Relaxed structures from a DFT study of an O vacancy near the interface of HfO2/SiO2 on Si(001)

They can include metastable forms and reference structures, such as a clean host or a free molecule. Learned potentials proposed many of the starting structures, and made any amorphous part.

A periodic cell (H4Hf33O129Si122, charge +1, net moment 1 μB), relaxed in HSE06:
288
Lattice="10.8885 0 0 0 10.8885 0 1.0762 -0.3654 37.9438" pbc="T T T"
O 2.848 2.741 0.241
O 8.309 8.12 0.204
Si 9.448 9.277 0.282
Si 1.979 7.046 0.427
Si 4.069 9.386 0.449
Si 1.587 1.744 0.479
Si 4.02 3.851 0.468
Si 7.189 6.985 0.513
Si 7.44 1.827 0.584
Si 9.136 3.578 0.636
Si 0.215 8.153 1.575
Si 8.436 0.032 1.698
Si 2.806 0.051 1.656
Si 5.659 2.773 1.774
Si 8.278 5.393 1.823
Si 2.983 5.479 1.808
Si 5.609 8.197 1.758
Si 0.062 2.77 1.879
Si 4.239 1.363 3.04
Si 9.755 6.8 3.022
Si 1.501 9.537 3.029
Si 1.51 4.161 3.117
Si 7.007 9.582 3.054
Si 9.736 1.297 3.199
Si 6.916 4.126 3.218
Si 4.322 6.825 3.171
Si 5.608 0.019 4.417
Si 2.891 2.743 4.408
Si 2.889 8.207 4.417
Si 8.374 8.178 4.381
Si 0.217 -0.042 4.504
Si 8.332 2.715 4.47
Si 0.175 5.499 4.475
Si 5.619 5.485 4.573
Si 1.568 1.377 5.807
Si 6.957 1.37 5.799
Si 4.221 4.089 5.821
Si 9.707 4.098 5.806
Si 1.543 6.854 5.799
Si 7.035 6.854 5.828
Si 4.261 9.549 5.795
Si 9.706 9.505 5.808
Si 8.339 0.006 7.124
Si 5.61 2.738 7.148
Si 2.884 5.482 7.148
Si 2.922 0.029 7.174
Si 11.078 2.737 7.152
Si 8.366 5.46 7.18
Si 5.638 8.2 7.16
Si 11.068 8.17 7.172
Si 4.289 1.39 8.532
Si 9.691 1.369 8.486
Si 1.54 4.125 8.501
Si 6.971 4.091 8.505
Si 4.269 6.816 8.503
Si 9.722 6.818 8.545
Si 1.545 9.537 8.507
Si 7.006 9.559 8.513
Si 11.033 -0.012 9.832
Si 2.934 2.797 9.839
Si 5.672 0.036 9.871
Si 8.322 2.717 9.853
Si 5.624 5.454 9.866
Si 11.078 5.455 9.887
Si 2.928 8.191 9.86
Si 8.347 8.19 9.879
Si 1.542 1.39 11.066
Si 9.662 4.096 11.188
Si 1.564 6.833 11.218
Si 6.967 6.829 11.216
Si 4.335 9.544 11.196
Si 7.005 1.369 11.287
Si 4.295 4.114 11.273
Si 9.684 9.548 11.267
Si 2.951 0.099 12.39
Si 11.039 2.666 12.416
Si 2.946 5.527 12.598
Si 8.323 5.48 12.559
Si 5.663 8.192 12.626
Si 11.089 8.187 12.573
Si 8.308 -0.028 12.692
Si 5.656 2.739 12.651
Si 1.507 4.051 13.689
Si 1.655 9.62 13.731
Si 4.262 1.319 13.92
Si 9.77 1.336 13.912
Si 9.711 6.83 13.923
Si 7 4.137 14.002
Si 4.241 6.924 14.037
Si 6.983 9.491 14.147
Si 2.603 2.527 15.038
Si 10.916 5.192 15.048
Si 0.548 0.201 15.142
Si 8.712 2.988 15.156
Si 3.267 8.778 15.194
Si 5.074 10.406 15.224
Si 5.847 5.774 15.29
Si 8.22 7.859 15.452
O 1.549 1.409 15.598
O 9.823 4.098 15.66
O 7.042 6.779 15.761
H 0.814 5.813 16.137
O 3.038 3.36 16.369
O 8.146 2.219 16.485
O 11.188 10.258 16.541
H 5.343 -0.058 16.628
O 5.127 5.386 16.702
O 2.477 8.65 16.663
O 8.887 8.111 16.949
Si 1.273 9.365 17.495
Si 2.575 3.409 17.91
O 6.452 3.527 17.944
Si 7.855 2.724 17.984
O 10.019 5.936 17.986
O 1.056 4.002 18.053
Si 5.3 4.644 18.107
Si 9.779 7.526 18.173
O 11.214 8.264 18.207
O 2.657 1.92 18.512
O 9.209 3.493 18.479
O 3.808 4.222 18.613
Si 10.489 4.511 18.608
O 1.956 10.267 18.657
O 7.503 1.485 18.937
O 5.926 5.581 19.28
Si 2.054 0.778 19.45
O 9.026 7.763 19.629
O 11.448 1.29 19.852
O 6.686 10.074 19.961
Si 7.553 0.544 20.224
O 10.711 4.737 20.188
O 9.139 0.241 20.46
O 2.932 0.612 20.798
Si 6.373 5.187 20.781
Si 10.408 1.032 21.027
O 7.815 4.545 21.086
Si 9.199 7.986 21.221
Hf 6.008 8.789 21.261
O 5.279 4.155 21.424
O 6.359 6.65 21.503
O 7.078 1.222 21.607
O 3.257 5.777 21.667
O 10.338 8.951 21.659
Hf 9.713 4.465 21.785
O 10.039 2.407 21.888
O 4.173 8.244 21.919
O 7.84 8.54 22.034
O 2.835 3.174 22.141
O 9.323 6.569 22.067
O 1.58 7.737 22.14
Si 3.89 4.379 22.173
O 11.102 0.294 22.299
Si 3.029 7.201 22.373
O 5.422 10.261 22.544
Hf 3.128 1.05 22.687
O 11.277 4.815 23.122
Hf 0.719 9.254 23.123
Hf 7.574 6.61 23.303
O 2.625 10 23.295
Hf 6.569 0.852 23.474
O 4.864 1.926 23.533
O 1.613 1.826 23.714
O 3.853 4.592 23.835
O 6.473 4.985 23.84
Hf 10.454 1.552 23.909
O 8.859 4.846 23.941
O 8.411 1.96 24.009
O 3.35 7.209 24.047
Hf 1.848 3.843 24.129
O 5.887 7.58 24.06
Hf 4.472 9.192 24.111
O 11.468 7.836 24.65
Hf 10.432 6.031 24.696
O 10.666 10.628 24.712
O 8.731 7.41 24.769
O 6.311 10.118 24.823
Hf 7.513 3.592 25.007
Hf 5.05 5.907 24.991
O 3.829 0.288 25.13
O 11.01 3.069 25.23
O 1.382 5.486 25.427
O 6.547 1.654 25.513
Hf 4.52 2.206 25.664
O 2.705 3.029 25.864
O 5.595 3.994 25.962
Hf 2.169 7.317 25.98
O 3.732 8.758 26.022
O 6.707 6.272 26.349
O 3.758 6.012 26.504
O 8.699 9.711 26.476
O 9.806 5.984 26.594
Hf 6.968 10.61 26.641
O 1.494 0.779 26.827
Hf 8.345 7.534 26.764
Hf 10.598 10.437 26.763
O 8.006 3.751 26.9
O 1.311 9.126 26.855
Hf 3.056 10.465 26.909
O 9.966 1.454 27.025
Hf 0.97 2.722 27.1
O 4.544 1.073 27.44
O 6.52 8.89 27.55
Hf 6.535 4.928 27.909
O 1.962 6.917 28.048
O 10.001 7.903 28.027
O 7.288 1.105 28.125
O 10.428 3.898 28.205
O 2.253 3.83 28.284
Hf 8.916 2.503 28.352
Hf 3.412 5.52 28.491
O 4.924 3.732 28.551
O 8.057 6.158 28.559
Hf 9.992 5.855 28.754
O 5.236 6.459 28.844
O 2.783 9.709 28.864
O 10.657 10.316 28.866
Hf 0.854 8.495 28.962
Hf 5.658 1.862 29.069
O 1.026 1.838 29.366
O 7.341 3.444 29.37
Hf 5.769 8.404 29.375
O 5.288 10.526 29.648
O 11.098 6.934 30.112
O 9.336 1.86 30.234
Hf 2.305 3.106 30.168
O 3.846 1.65 30.292
O 2.837 5.171 30.365
O 7.378 8.297 30.36
Hf 10.923 0.47 30.584
Hf 3.518 10.249 30.588
O 9.589 4.642 30.771
O 4.417 8.489 30.93
O 1.032 9.337 30.87
O 6.013 2.319 31.131
Hf 7.985 3.211 31.389
O 1.937 0.759 31.675
O 1.109 3.685 31.693
Si 4.556 2.199 31.758
Si 7.747 8.406 31.931
O 3.657 3.464 32.025
Si 10.628 4.516 31.996
O 7.038 4.81 32.132
O 9.214 7.842 32.137
Hf 11.209 7.868 32.155
O 9.899 0.038 32.255
O 2.469 7.215 32.316
O 7.49 9.928 32.392
Hf 2.608 5.207 32.516
O 7.921 1.71 32.624
O 11.305 5.832 32.613
O 6.551 7.537 32.713
O 3.217 9.788 32.813
O 4.246 1.081 32.855
Si 8.451 0.234 32.959
O 4.763 5.927 33.008
Si 2.731 0.418 33.07
O 9.834 3.625 33.109
Si 6.417 5.903 33.113
Hf 4.117 7.943 33.058
O 11.192 8.729 33.931
O 1.984 0.823 34.389
O 2.446 5.235 34.451
O 7.239 5.834 34.508
O 8.266 0.133 34.579
Si 10.061 3.488 34.774
O 3.468 7.604 34.88
O 11.584 2.949 35.099
O 9.271 7.49 35.238
O 6.248 1.845 35.289
O 8.895 2.534 35.281
O 9.686 4.958 35.308
O 3.526 2.649 35.357
Si 10.76 8.168 35.382
Si 7.804 1.364 35.533
Si 2.019 2.025 35.501
Si 5.13 3.056 35.459
Si 8.517 6.082 35.503
Si 2.452 6.468 35.5
O 11.844 7.026 35.732
O 10.798 9.236 36.624
O 5.482 3.838 36.843
O 1.908 1.313 36.94
O 2.841 5.887 36.957
O 7.872 6.018 36.98
O 7.968 0.927 37.065
H 10.689 3.63 37.245
H 5.777 9.591 37.171
O 4.062 7.885 37.922

A periodic cell (H4Hf33O129Si122), relaxed in HSE06:
288
Lattice="10.8885 0 0 0 10.8885 0 1.0762 -0.3654 37.9438" pbc="T T T"
O 2.85 2.732 0.079
Si 4.033 3.852 0.128
O 8.327 8.122 0.203
Si 9.465 9.279 0.254
Si 1.597 1.739 0.379
Si 2.009 7.072 0.371
Si 4.108 9.404 0.404
Si 7.489 1.815 0.545
Si 7.213 6.983 0.507
Si 9.174 3.583 0.59
Si 0.246 8.165 1.533
Si 2.831 0.072 1.592
Si 5.656 2.818 1.594
Si 3.057 5.453 1.644
Si 8.477 0.035 1.681
Si 5.635 8.209 1.729
Si 0.108 2.772 1.818
Si 8.319 5.393 1.793
Si 4.275 1.407 2.938
Si 1.578 4.171 3.019
Si 9.795 6.808 2.982
Si 1.534 9.55 2.978
Si 7.038 9.589 3.023
Si 6.913 4.116 3.125
Si 4.343 6.798 3.087
Si 9.783 1.307 3.158
Si 5.631 0.049 4.347
Si 2.93 2.755 4.342
Si 2.916 8.193 4.347
Si 8.407 8.18 4.344
Si 8.344 2.717 4.399
Si 0.232 5.497 4.404
Si 0.254 -0.037 4.466
Si 5.645 5.479 4.508
Si 9.737 4.102 5.732
Si 4.288 9.554 5.722
Si 1.608 1.388 5.755
Si 6.984 1.375 5.751
Si 4.251 4.093 5.774
Si 7.06 6.849 5.775
Si 1.574 6.856 5.752
Si 9.737 9.511 5.77
Si 2.953 0.027 7.122
Si 8.363 0.009 7.084
Si 0.213 2.74 7.097
Si 5.638 2.741 7.108
Si 2.913 5.484 7.106
Si 8.398 5.459 7.127
Si 0.209 8.168 7.133
Si 5.663 8.205 7.104
Si 9.718 1.373 8.445
Si 4.315 1.387 8.491
Si 1.561 4.126 8.459
Si 7.003 4.093 8.465
Si 4.297 6.823 8.461
Si 9.747 6.816 8.506
Si 1.574 9.539 8.466
Si 7.028 9.558 8.474
Si 5.694 0.034 9.839
Si 11.058 -0.011 9.796
Si 8.349 2.718 9.822
Si 2.954 2.794 9.803
Si 5.651 5.457 9.828
Si 2.953 8.192 9.828
Si 8.368 8.185 9.846
Si 11.1 5.452 9.855
Si 1.562 1.389 11.042
Si 4.317 4.115 11.239
Si 9.685 4.094 11.168
Si 1.587 6.831 11.188
Si 6.989 6.824 11.193
Si 4.356 9.544 11.173
Si 9.707 9.546 11.234
Si 7.027 1.368 11.258
Si 2.967 0.096 12.372
Si 11.061 2.663 12.404
Si 8.339 5.471 12.546
Si 11.109 8.182 12.548
Si 5.676 2.739 12.626
Si 2.968 5.526 12.576
Si 5.683 8.187 12.606
Si 8.33 -0.033 12.665
Si 1.531 4.05 13.679
Si 1.67 9.614 13.715
Si 4.278 1.322 13.901
Si 9.784 1.33 13.899
Si 9.731 6.825 13.904
Si 7.013 4.129 13.998
Si 4.258 6.924 14.027
Si 7.007 9.485 14.127
Si 2.621 2.527 15.04
Si 10.931 5.185 15.037
Si 0.56 0.191 15.132
Si 8.722 2.971 15.162
Si 3.282 8.785 15.189
Si 5.097 10.407 15.2
Si 5.857 5.77 15.294
Si 8.246 7.853 15.445
O 1.564 1.4 15.566
O 9.836 4.09 15.634
O 7.062 6.775 15.736
H 0.823 5.804 16.13
O 3.034 3.336 16.387
O 8.174 2.202 16.496
O 11.21 10.262 16.536
H 5.372 -0.053 16.601
O 5.139 5.404 16.71
O 2.5 8.676 16.66
O 8.912 8.098 16.938
Si 1.294 9.381 17.509
Si 2.58 3.397 17.937
O 6.468 3.535 17.895
Si 7.864 2.722 17.996
O 10.045 5.936 17.992
O 1.065 4.004 18.073
Si 5.318 4.645 18.114
Si 9.797 7.525 18.183
O 11.232 8.268 18.195
O 9.219 3.498 18.472
O 2.656 1.918 18.559
O 3.824 4.217 18.608
Si 10.498 4.513 18.64
O 1.969 10.279 18.674
O 7.483 1.508 18.967
O 5.945 5.557 19.297
Si 2.061 0.775 19.513
O 9.036 7.77 19.625
O 11.444 1.271 19.89
O 6.662 10.091 19.987
O 10.703 4.737 20.215
Si 7.532 0.559 20.261
O 9.123 0.262 20.47
Si 6.375 5.19 20.817
O 2.927 0.609 20.861
Si 10.392 1.036 21.066
O 7.815 4.538 21.108
Si 9.2 7.995 21.226
Hf 5.994 8.808 21.308
O 5.268 4.171 21.454
O 6.367 6.665 21.512
O 7.064 1.224 21.648
O 10.355 8.952 21.637
O 3.245 5.776 21.692
Hf 9.712 4.473 21.835
O 10.035 2.42 21.908
O 4.153 8.242 21.903
O 7.849 8.561 22.039
O 9.313 6.58 22.071
O 2.845 3.164 22.19
Si 3.88 4.384 22.216
O 1.559 7.72 22.174
O 11.055 0.29 22.344
Si 3.018 7.204 22.396
O 5.418 10.267 22.593
Hf 3.131 1.052 22.777
Hf 0.701 9.249 23.148
O 11.273 4.808 23.169
Hf 7.573 6.64 23.333
O 2.599 9.978 23.296
Hf 6.576 0.861 23.539
O 4.882 1.939 23.594
O 1.588 1.83 23.741
O 6.467 5.018 23.849
O 3.835 4.613 23.87
Hf 10.437 1.558 23.961
O 8.405 1.999 24.019
O 8.851 4.877 23.958
O 3.348 7.223 24.068
O 5.88 7.615 24.064
Hf 4.446 9.209 24.149
Hf 1.841 3.838 24.204
Hf 10.421 6.045 24.744
O 11.462 7.84 24.682
O 10.637 10.626 24.746
O 8.72 7.446 24.795
O 6.223 10.167 24.91
Hf 7.499 3.619 25.039
Hf 5.039 5.926 25.013
O 3.716 0.332 25.102
O 11.004 3.063 25.283
O 6.574 1.688 25.544
O 1.369 5.493 25.477
Hf 4.534 2.188 25.738
O 2.713 3.014 25.92
O 5.583 4.014 25.953
Hf 2.159 7.319 26.034
O 3.71 8.777 26.049
O 6.69 6.275 26.354
O 3.753 6.02 26.536
O 8.609 9.77 26.543
O 9.774 5.997 26.617
Hf 6.826 -0.232 26.774
Hf 8.297 7.583 26.797
Hf 10.53 10.433 26.801
O 1.46 0.772 26.877
O 7.976 3.755 26.942
O 1.284 9.119 26.898
Hf 3.025 10.471 26.942
O 9.927 1.457 27.077
Hf 0.938 2.709 27.192
O 4.699 0.899 27.378
O 6.498 8.835 27.578
Hf 6.501 4.919 27.917
O 9.972 7.924 28.04
O 1.952 6.9 28.094
O 7.257 1.147 28.209
O 10.382 3.915 28.219
Hf 8.867 2.5 28.408
O 2.237 3.784 28.358
O 4.909 3.678 28.494
Hf 3.378 5.461 28.526
O 8.016 6.17 28.565
Hf 9.948 5.854 28.761
O 5.214 6.401 28.874
O 2.783 9.722 28.908
O 10.622 10.322 28.874
Hf 0.83 8.504 28.99
Hf 5.603 1.888 29.261
O 0.921 1.871 29.371
Hf 5.77 8.341 29.406
O 7.278 3.448 29.456
O 5.421 10.496 29.688
O 3.732 1.509 29.919
O 11.071 6.917 30.122
Hf 2.362 2.954 30.241
O 9.263 1.864 30.294
O 2.935 5.06 30.421
O 7.388 8.223 30.379
Hf 10.887 0.477 30.584
Hf 3.627 10.377 30.557
O 9.517 4.649 30.764
O 4.431 8.488 30.927
O 0.88 9.343 30.891
O 5.835 2.492 31.346
Hf 7.913 3.215 31.44
O 1.917 0.839 31.6
O 1.048 3.678 31.674
Si 7.723 8.395 31.945
Si 10.567 4.491 31.968
Hf 11.162 7.848 32.147
O 3.509 3.365 32.188
O 7.05 4.859 32.196
O 9.173 7.816 32.202
O 9.891 0.074 32.281
O 2.4 7.179 32.255
O 7.479 9.931 32.352
Hf 2.498 5.155 32.492
O 11.231 5.796 32.629
O 7.826 1.679 32.67
Si 4.832 2.564 32.676
O 3.137 9.793 32.7
O 4.213 1.035 32.837
O 6.516 7.572 32.751
Si 8.435 0.22 32.946
Si 2.692 0.432 32.993
O 4.74 5.932 33.027
Hf 4.037 7.936 32.969
O 9.753 3.587 33.076
Si 6.382 5.95 33.141
O 11.178 8.701 33.935
O 1.86 0.743 34.302
O 2.419 5.22 34.446
O 8.322 0.047 34.57
O 7.171 5.859 34.559
Si 9.975 3.443 34.733
O 3.389 7.64 34.826
Si 5.074 2.759 35.146
O 11.492 2.88 35.064
O 3.439 2.509 35.248
O 6.215 1.578 35.328
O 8.793 2.511 35.261
O 9.624 4.914 35.284
O 9.248 7.468 35.265
Si 1.918 1.929 35.416
Si 10.742 8.144 35.373
Si 7.811 1.245 35.523
Si 8.483 6.064 35.503
Si 2.426 6.476 35.455
O 11.809 6.995 35.754
O 5.405 3.74 36.443
O 10.793 9.235 36.603
O 1.851 1.252 36.884
O 2.862 5.914 36.913
O 7.871 5.987 37.001
O 8.06 0.828 37.051
H 5.832 9.605 37.135
H 10.726 3.651 37.205
O 4.094 7.913 37.881
